{"formula": "α-cristobalite SiO2(101), θ(F) = 4.9 nm⁻²", "case": "etch step F2(g) → 2 F (near the surface, with no covalent bond to it), with none of the surface's bonds parted, where F isn't free, but shares its unpaired electron with O, 2.0 Å away (the first reaction of F2 near the Si-O back bond of (*O)SiF3; once the site has reacted with 2 HF), 1.63 nm² surface cell", "xc": "transition-state theory on r2SCAN+rVV10", "remark": "this method missed its lab check on barriers; a spin crossing wasn't calculated; another bond may react more easily; its electronic state is in doubt", "log10 of the rate of crossing the barrier in s⁻¹ (from the gas at 1 Torr, per free site, 25 °C)": -10.7, "log10 of the rate of crossing the barrier in s⁻¹ (from the gas at 1 Torr, per free site, 250 °C)": -4.8, "log10 of the rate of crossing the barrier in s⁻¹ (from the gas at 1 Torr, per free site, 600 °C)": -1.5, "log10 of the rate constant of crossing the barrier in s⁻¹ (from the adsorbed state, 25 °C)": -3.8, "log10 of the rate constant of crossing the barrier in s⁻¹ (from the adsorbed state, 250 °C)": 3.1}
{"formula": "Si(111) covered by 1 ML H (one per top Si atom)", "case": "etch step (*Si)SiCl3 + HCl(g) → *SiH + SiCl4(g) (HCl breaking the last Si-Si back bond; once the site has reacted with 2 HCl), 1.15 nm² surface cell", "xc": "transition-state theory on HSE06-D3(BJ)//r2SCAN+rVV10", "remark": "r2SCAN+rVV10 missed its lab check on barriers; a higher saddle may lie on the way; other bonds change too", "log10 of the rate of crossing the barrier in s⁻¹ (from the gas at 1 Torr, per free site, 25 °C)": -24.8, "log10 of the rate of crossing the barrier in s⁻¹ (from the gas at 1 Torr, per free site, 250 °C)": -12.8, "log10 of the rate of crossing the barrier in s⁻¹ (from the gas at 1 Torr, per free site, 600 °C)": -6.4, "log10 of the rate constant of crossing the barrier in s⁻¹ (from the adsorbed state, 25 °C)": -19.2, "log10 of the rate constant of crossing the barrier in s⁻¹ (from the adsorbed state, 250 °C)": -6.1}